First-principles data

[PBEsol] TiAu2Sn (No. 123): near-Fermi-level density of states (DOS, window half-width ≈ 0.4 eV) = 0.684 states/eV per atom
[PBEsol] Ta3In (No. 223), Mg-for-In substitution (MgIn), 1/8 substitution: near-Fermi-level density of states (DOS, window half-width ≈ 0.4 eV) = 1.224 states/eV per atom
[r2SCAN] Zr10Ga6N (No. 162), neutral N-on-Ga antisite defect (NGa), 34-atom supercell: near-Fermi-level density of states (DOS, window half-width ≈ 0.4 eV) = 0.715 states/eV per atom
[PBEsol] FeIn2O4 (I41/amd): near-Fermi-level density of states (DOS, window half-width ≈ 0.4 eV) = 0.448 states/eV per atom, spin polarisation of the electronic states near the Fermi level = -93.71 %, largest local magnetic moment (spin contribution) = 3.439 μ_B
[LDA] discandium carbide (No. 164), B-for-C substitution (BC), 1/9 substitution: near-Fermi-level density of states (DOS, window half-width ≈ 0.4 eV) = 0.895 states/eV per atom
[HSE06+D3(BJ)] HfSnS2Te2 (No. 164), I-for-S substitution (IS), 1/8 substitution: near-Fermi-level density of states (DOS, window half-width ≈ 0.4 eV) = 0.231 states/eV per atom
[HISS] Ca9In4N (No. 2), neutral vacancy on the Ca sublattice (VCa) (11-fold site), 28-atom supercell: near-Fermi-level density of states (DOS, window half-width ≈ 0.4 eV) = 0.448 states/eV per atom
[HSEsol] BaIrPtGa2 (No. 129): near-Fermi-level density of states (DOS, window half-width ≈ 0.4 eV) = 0.370 states/eV per atom
[WC] La2Pd3TiGe4 (P-4m2): near-Fermi-level density of states (DOS, window half-width ≈ 0.4 eV) = 0.516 states/eV per atom
[HSE06] SnSi5C4Ge2 (Pmm2): near-Fermi-level density of states (DOS, window half-width ≈ 0.4 eV) = 0.077 states/eV per atom
[optB86b-vdW] MgScNi4 (No. 216), neutral vacancy on the Sc sublattice (VSc), 24-atom supercell: near-Fermi-level density of states (DOS, window half-width ≈ 0.4 eV) = 0.934 states/eV per atom
[BEEF-vdW] Mg4Pt5Al (No. 123), Ga-for-Al substitution (GaAl), 1/4 substitution: near-Fermi-level density of states (DOS, window half-width ≈ 0.4 eV) = 0.249 states/eV per atom
[r2SCAN] Ba3LaSn2O9 (No. 164), In-for-Sn substitution (InSn), 1/4 substitution: near-Fermi-level density of states (DOS, window half-width ≈ 0.4 eV) = 0.701 states/eV per atom
[PBEsol] ZrPd6Au2 (No. 12), neutral vacancy on the Zr sublattice (VZr), 36-atom supercell: near-Fermi-level density of states (DOS, window half-width ≈ 0.4 eV) = 0.767 states/eV per atom
[HSE06] NbWCr2 (No. 123), Hf-for-W substitution (HfW), 1/8 substitution: near-Fermi-level density of states (DOS, window half-width ≈ 0.4 eV) = 0.589 states/eV per atom
[r2SCAN] NbWSe3Te (No. 156): near-Fermi-level density of states (DOS, window half-width ≈ 0.4 eV) = 0.472 states/eV per atom
[r2SCAN] ScHfZr2N (No. 10), W-for-Zr substitution (WZr), 1/12 substitution: near-Fermi-level density of states (DOS, window half-width ≈ 0.4 eV) = 0.852 states/eV per atom
[r2SCAN] Co2PtNi9 (No. 164): near-Fermi-level density of states (DOS, window half-width ≈ 0.4 eV) = 1.014 states/eV per atom, spin polarisation of the electronic states near the Fermi level = -70.61 %, polycrystalline shear modulus in the Voigt-Reuss-Hill approximation = 101.6 GPa, modulus of elasticity (Hill average) = 263.3 GPa, largest local magnetic moment (spin contribution) = 1.993 μ_B, mixing energy relative to PtNi3 and CoNi3 in the Pm-3m structure = 6.933 meV/atom
[r2SCAN] Cu3Sn (No. 194), Mn-for-Cu substitution (MnCu), 1/18 substitution: near-Fermi-level density of states (DOS, window half-width ≈ 0.4 eV) = 0.281 states/eV per atom, spin polarisation of the electronic states near the Fermi level = -3.96 %, net μ_spin per cell = 3.929 μ_B, largest local magnetic moment (spin contribution) = 3.914 μ_B
[PBEsol] TaWMo2N4 (No. 5): near-Fermi-level density of states (DOS, window half-width ≈ 0.4 eV) = 0.504 states/eV per atom
[optB88-vdW] W2Cr2CN3 (No. 187), neutral C self-interstitial (C_{i}), 32-atom supercell: near-Fermi-level density of states (DOS, window half-width ≈ 0.4 eV) = 0.603 states/eV per atom
[PBEsol] VCoPt2 (No. 123), Fe-for-Co substitution (Fe_{Co}), 1/8 substitution (remark: doubtful): near-Fermi-level density of states (DOS, window half-width ≈ 0.4 eV) = 0.990 states/eV per atom, spin polarisation of the electronic states near the Fermi level = -63.01 %, net μ_spin per cell = 0.349 μ_B, largest local magnetic moment (spin contribution) = 2.066 μ_B
[r2SCAN] La2Ir3Ga (R-3m), Pt substituting for Ir, 1 in 12: near-Fermi-level density of states (DOS, window half-width ≈ 0.4 eV) = 0.516 states/eV per atom
[PBEsol] AlB6P5As2 (No. 8): near-Fermi-level density of states (DOS, window half-width ≈ 0.4 eV) = 0.147 states/eV per atom